| compound | symmetry | theory | result |
|---|---|---|---|
| Ag₂TaV₂S₆ | #2 | r²SCAN | conduction-band density-of-states effective mass 4.4 m₀; N_c at room temperature 2.3e+20 cm^-3; gap to the next-higher conduction band in the same spin channel 0.02 eV; m_h* 1.8 m₀; hole DOS mass m_dh 1.7 m₀; hole effective density of states (Nv) at room temperature 5.7e+19 cm^-3 |
| C₆H₄O₂NI | #4 | r2SCAN+rVV10 | conduction-band density-of-states effective mass 6.6 m₀; N_c at room temperature 4.2e+20 cm^-3; energy distance from the lowest conduction band to the next 0.00 eV; m_h* 4.3 m₀; hole DOS mass m_dh 8.6 m₀; hole effective density of states (Nv) at room temperature 6.3e+20 cm^-3 |
| BaCa2Bi2 | P-3m1 | r2SCAN+rVV10 | conduction-band density-of-states effective mass 1.4 m₀; N_c at room temperature 4e+19 cm^-3; energy distance from the lowest conduction band to the next 0.99 eV; m_h* 0.75 m₀; hole DOS mass m_dh 1.2 m₀; hole effective density of states (Nv) at room temperature 3.2e+19 cm^-3 |
| Na₂CuAuF₈ | #2 | r²SCAN | conduction-band density-of-states effective mass 14 m₀; N_c at room temperature 1.4e+21 cm^-3; energy distance from the lowest conduction band to the next 1.38 eV; m_h* 3.4 m₀; hole DOS mass m_dh 12 m₀; hole effective density of states (Nv) at room temperature 9.9e+20 cm^-3 |
| MnH10As4O16 | P-1 | r2SCAN+U+rVV10 | conduction-band density-of-states effective mass 0.50 m₀; N_c at room temperature 8.9e+18 cm^-3; gap to the next-higher conduction band in the same spin channel 1.42 eV; hole DOS mass m_dh 15 m₀; hole effective density of states (Nv) at room temperature 1.4e+21 cm^-3; energy offset ΔE to the next same-spin valence band 0.20 eV |
| CaNiP₂O₇ | #2 | r2SCAN+U | conduction-band density-of-states effective mass 21 m₀; N_c at room temperature 2.5e+21 cm^-3; gap to the next-higher conduction band in the same spin channel 0.05 eV; m_h* 16 m₀; hole DOS mass m_dh 11 m₀; hole effective density of states (Nv) at room temperature 9.7e+20 cm^-3 |
| KLiHgSe₂ | #12 | r2SCAN+rVV10 | conduction-band density-of-states effective mass 0.21 m₀; N_c at room temperature 2.4e+18 cm^-3; energy distance from the lowest conduction band to the next 1.26 eV; m_h* 1.2 m₀; hole DOS mass m_dh 2.4 m₀; hole effective density of states (Nv) at room temperature 9.6e+19 cm^-3 |
| C13H18ClNO | P-1 | r2SCAN+rVV10 | conduction-band density-of-states effective mass 8.8 m₀; N_c at room temperature 6.5e+20 cm^-3; energy distance from the lowest conduction band to the next 0.02 eV; m_h* 32 m₀; hole DOS mass m_dh 15 m₀; hole effective density of states (Nv) at room temperature 1.5e+21 cm^-3 |
| InCr₂VO₆ | #146 | r2SCAN+U | conduction-band density-of-states effective mass 18 m₀; N_c at room temperature 1.9e+21 cm^-3; gap to the next-higher conduction band in the same spin channel 0.48 eV; hole DOS mass m_dh 35 m₀; hole effective density of states (Nv) at room temperature 5.3e+21 cm^-3; energy offset ΔE to the next same-spin valence band 0.00 eV |
| KTlPtF₆ | #163 | r²SCAN | conduction-band density-of-states effective mass 7.4 m₀; N_c at room temperature 5e+20 cm^-3; energy distance from the lowest conduction band to the next 0.00 eV; m_h* 1.8 m₀; hole DOS mass m_dh 2.7 m₀; hole effective density of states (Nv) at room temperature 1.1e+20 cm^-3 |
| NaCeSe₄ | #125 | r2SCAN+rVV10 | conduction-band density-of-states effective mass 3.7 m₀; N_c at room temperature 1.8e+20 cm^-3; gap to the next-higher conduction band in the same spin channel 0.00 eV; absolute energy difference between the majority- and minority-spin conduction band edges 0.13 eV; m_h* 4.0 m₀; hole DOS mass m_dh 3.6 m₀ |
| NaBiWMoO₈ | #82 | r²SCAN | conduction-band density-of-states effective mass 5.4 m₀; N_c at room temperature 3.2e+20 cm^-3; energy distance from the lowest conduction band to the next 0.89 eV; m_h* 1.6 m₀; hole DOS mass m_dh 3.6 m₀; hole effective density of states (Nv) at room temperature 1.7e+20 cm^-3 |
| TiP₂O₆F₂ | #164 | r2SCAN+rVV10 | conduction-band density-of-states effective mass 2.6 m₀; N_c at room temperature 1.1e+20 cm^-3; energy distance from the lowest conduction band to the next 0.21 eV; m_h* 2.1 m₀; hole DOS mass m_dh 3.7 m₀; hole effective density of states (Nv) at room temperature 1.8e+20 cm^-3 |
| Mn₂P₄O₁₃ | #20 | r2SCAN+U | conduction-band density-of-states effective mass 7.3 m₀; N_c at room temperature 5e+20 cm^-3; gap to the next-higher conduction band in the same spin channel 0.00 eV; m_h* 5.0 m₀; hole DOS mass m_dh 5.0 m₀; hole effective density of states (Nv) at room temperature 2.8e+20 cm^-3 |
| C15H12ClN3O | P-1 | r2SCAN+rVV10 | conduction-band density-of-states effective mass 8.5 m₀; N_c at room temperature 6.2e+20 cm^-3; energy distance from the lowest conduction band to the next 0.09 eV; m_h* 16 m₀; hole DOS mass m_dh 11 m₀; hole effective density of states (Nv) at room temperature 9.5e+20 cm^-3 |
| Y(SeO3)F | P21/c | r²SCAN | conduction-band density-of-states effective mass 3.1 m₀; N_c at room temperature 1.3e+20 cm^-3; energy distance from the lowest conduction band to the next 0.00 eV; m_h* 3.4 m₀; hole DOS mass m_dh 8.5 m₀; hole effective density of states (Nv) at room temperature 6.2e+20 cm^-3 |